Calculated properties

formula, functional, remark, nearest-neighbour distance to Ru at the preferred adsorption site [Å], zad − z_top(clean) at the lowest-energy site [Å], Bader charge at the lowest-energy site [e], absolute Hirshfeld spin moment of the adatom at its most stable site [μB]
Mo monomer on Ru(0001) with a quarter of the first-layer atoms replaced by Sn, PBEsol, the added element's arrangement is assumed, 2.32, 1.13, 0.43, 0.00